Mo at the Σ5 (310)[001] symmetric tilt grain boundary in fcc Cu (1.24 solute atoms per nm²) was studied in RPBE (remark: the same calculation in r2SCAN missed its lab check), where its impurity segregation energy at its preferred segregation site, relative to its preferred site in bulk copper (negative if bound) equals -0.54 eV.